Simulation summary

Within PET-OMat-S (machine-learned potential), AgCu2Al4 [Cmmm] is found to have an isotropic shear modulus μ (Hill approximation) of 27.68 GPa, a VRH Young's modulus of 75.58 GPa, a Poisson's ratio (Hill) of 0.365, a longitudinal sound velocity vl (polycrystalline) of 5.004 km/s, a speed of sound (shear waves, polycrystal) of 2.304 km/s and a θD from the mean sound velocity of 309.3 K.
Ca₂IrNi [R3m, No. 160] was studied in r2SCAN+D3(BJ), where its computed E_gap equals 0.00 eV.
GaAlN₂ [Pmn2₁, No. 31] was studied in hybrid DFT (HSE06), where its computed E_gap equals 4.29 eV.
Within SCAN, InAl₄AsSb₄ [R3m, No. 160] (remark: doubtful: it includes the strain energy of another functional's geometry) is found to have a formation energy per atom of -0.24 eV/atom.
MgCdSSe [P6₃mc, No. 186] was studied in SCAN, where its mean atomic volume equals 25.5 Å3/atom.
BaAgSeF [P4/nmm, No. 129] (+1% uniaxial deformation along [100]) was studied in hybrid DFT (HSE06), where its c-axis lattice parameter equals 9.461 angstrom, its theoretical density equals 6.268 g/cm3, its avg. NN distance rNN equals 2.710 angstrom, its shortest Ba nearest-neighbour distance equals 2.648 angstrom, its distance from barium to the furthest atom in its first coordination sphere equals 2.663 angstrom and its average lateral strain equals -0.312 %.
Rb₂InBi [Cmcm, No. 63] was studied in hybrid DFT (HSE06), where its formation energy per atom equals -0.19 eV/atom.
Within HISS, TaW₄ [R-3m, No. 166] (-1% isotropic strain within the (11-20) plane) is found to have a mean atomic volume of 15.9 Å3/atom.
BeCd₂SSe₂ [P3m1, No. 156] was studied in PET-MAD-S 1.6 (machine-learned potential), where its min. optical phonon freq. at Γ (imag. as negative) equals -196.6 cm⁻¹.
Within DFT-PBEsol, Cd2SeTe [R3m] (-2% uniaxial strain along [0001]) is found to have an E_strained − E_unstrained of 2.116 meV per atom and a uniaxial stress (+ tensile, − compressive) of -1.062 GPa.
CaAl₂Te₄ [I422, No. 97] was studied in DFT-PBEsol, where its min. optical phonon freq. at Γ (imag. as negative) equals 48.71 cm⁻¹, its average high-frequency dielectric constant equals 8.995, its orientation-averaged linear thermal expansion coefficient αL(300 K) equals 17.10 ×10⁻⁶ K⁻¹, its CTE perpendicular to c at 300 K equals 19.72 ×10⁻⁶ K⁻¹, its αc at 300 K equals 11.86 ×10⁻⁶ K⁻¹ and its overall Grueneisen parameter (T = 300 K) equals 1.183.
Cs₂K₂BeBi₂ [R3m, No. 160] was studied in DFT (r2SCAN), where its frequency of the highest optical mode at Γ in the computed cell equals 653.1 cm⁻¹ and its enthalpy of mixing ΔH_mix from the R-3m end members Cs₄BeBi₂ and K₄BeBi₂ equals 20.36 meV per atom.
ZnCd₂Al₃Bi₃Te₃ [Cm, No. 8] was studied in r2SCAN+D3(BJ)-ATM, where its mean atomic volume equals 32.0 Å3/atom.
Within OFR2, CuCd₂GaSe₄ [I-4, No. 82] (-3.6% isotropic strain within the (110) plane) is found to have a computed direct band gap of 0.210 eV.
Li2Al2Se3Te [C2] was studied in DFT-PBEsol, where its compression modulus equals 36 GPa.
LaYO2F2 [P4mm] was studied in DFT (r2SCAN) (remark: doubtful: the cell and its end members may not have kept one structure), where its enthalpy of mixing ΔH_mix from the P4/nmm end members YOF and LaOF equals 28.17 meV per atom.